{"formula": "ordered Sc0.5In0.25Al0.25N", "sg": "Cmmm, #65", "case": "point defect Mg_{Al}, 1 in 6", "xc": "MACE-MPA-0 (machine-learned potential)", "substitutional energy [eV]": 0.44}
{"formula": "Y3Al4Ge2", "sg": "P31m, #157", "case": "point defect N_{i}^0, 27-atom cell, from the pure elements", "xc": "DFT-HSE06", "remark": "doubtful: it includes the strain energy of another functional's geometry", "energy of formation [eV]": -1.96}
{"formula": "ordered Li5GaSe0.5S3.5", "sg": "Pm, #6", "case": "far pair", "xc": "DFT (LDA)", "remark": "doubtful: it includes the strain energy of another functional's geometry", "pairwise interaction energy ΔE_int (positive = repulsive) [eV]": -0.007}
{"formula": "Sc4C3", "sg": "I-43d, #220", "xc": "DFT-PBEsol", "mean atomic volume [Å3/atom]": 13.0}
{"formula": "AgCuHgGeSe4", "sg": "I-4, #82", "case": "point defect V_{Se}^0, 32-atom cell, from the pure elements", "xc": "DFT (LDA)", "remark": "doubtful: it includes the strain energy of another functional's geometry", "energy of formation [eV]": 1.94}
{"formula": "CoSn4", "sg": "P4/nbm, #125", "case": "(100) surface, 12.4 Å film", "xc": "DFT-HSE06", "theoretical band gap Eg [eV]": 0.00}
{"formula": "Pt4Pd3Sb", "sg": "I4/mmm", "case": "(100) surface, 6.0 Å film", "xc": "DFT-r2SCAN", "DOS within ~0.2 eV of EF [states/eV per atom]": 1.015}
{"formula": "NbMoSe2Te2", "sg": "Cm, #8", "case": "2D form, 1 layer", "xc": "OFR2", "DOS within ~0.2 eV of EF [states/eV per atom]": 0.703}
{"formula": "chalcopyrite zinc germanium arsenide", "sg": "I-42d, #122", "case": "point defect Ni_{Zn}, 1 in 8", "xc": "DFT-r2SCAN", "a-axis lattice constant [Å]": 5.640, "c-axis lattice parameter [Å]": 11.20, "average bond length at the dopant site (4 nearest neighbors) [Å]": 2.293, "lattice volume change on a per-atom basis [%]": -1.166}
{"formula": "yttrium tetraboride", "sg": "P4/mbm, #127", "case": "(101) surface, 3.5 Å film", "xc": "DFT-r2SCAN", "DOS within ~0.2 eV of EF [states/eV per atom]": 0.357}
{"formula": "MgPtAgGa", "sg": "F-43m, #216", "xc": "DFT-HSE06", "remark": "doubtful", "DOS within ~0.4 eV of EF [states/eV per atom]": 0.278}
{"formula": "cesium hexabromouranate(IV)", "sg": "Fm-3m, #225", "case": "(111) surface, 19.1 Å film", "xc": "PBEsol+SOC", "γ_surf [J/m^2]": 0.05}
{"formula": "LaSnO", "sg": "P4/nmm, #129", "xc": "DFT-HSE06", "DOS within ~0.4 eV of EF [states/eV per atom]": 0.189}
{"formula": "PbMnBr4", "sg": "P2/m, #10", "case": "2D form, 1 layer", "xc": "PBEsol+DMFT", "maximum PM-phase persistent d-shell moment [μ_B]": 4.884, "maximum equal-time d-shell moment [μ_B]": 4.895}
{"formula": "Ta2WMoO11", "sg": "R3m", "case": "sheet, 1 layer", "xc": "DFT (LDA)", "remark": "doubtful", "E_vac − E_CBM [eV]": 6.37}
{"formula": "MgYAl4", "sg": "P-3m1, #164", "case": "(10-10) surface, 4.8 Å film", "xc": "DFT-r2SCAN", "remark": "doubtful", "DOS within ~0.2 eV of EF [states/eV per atom]": 0.494}